Computed values

Within ωB97M-V/SMD//B3LYP-D4 with no outer waters, [Mn(C₆H₅O₂)(H₂O)₄]+ in water (octahedral, sextet, ligand bound by 1 phenolic O and 1 phenolic OH, protonated at coordinated phenolic O; ligand, in any protonation state: catecholate) is found to have a Wiberg bond order from Mn to the ligand's phenolic O of 0.26, a Wiberg bond order from Mn to the ligand's phenolic OH of 0.11, a lowest Wiberg index between manganese and an aqua ligand of 0.14 and a max. WBI(Mn–OH2) of 0.15.